First-principles data

Task: estimate the r²SCAN result for the Hf-Ta-Al compound Hf3TaAl8 (space group R3m).
Answer: colour CIELAB (L*) 81, colour CIELAB (a*) -1, colour CIELAB (b*) 0.00 and colour CIELAB (C*) 1

Task: estimate the r²SCAN result for BaMgInGe2 (space group I-4m2).
Answer: colour CIELAB (L*) 77, colour CIELAB (a*) -2, colour CIELAB (b*) -5 and colour CIELAB (C*) 5

Task: estimate the r²SCAN result for the Tb-Rh-In compound TbRhIn5 (space group P4/mmm).
Answer: colour CIELAB (L*) 81, colour CIELAB (a*) 0.00, colour CIELAB (b*) -1 and colour CIELAB (C*) 1

Q: What does r²SCAN give for the La-Zn-Ga compound La3ZnGa2 (space group P4/mmm)?
A: The colour CIELAB (L*) is 83, the colour CIELAB (a*) is -4, the colour CIELAB (b*) is 0.00 and the colour CIELAB (C*) is 4.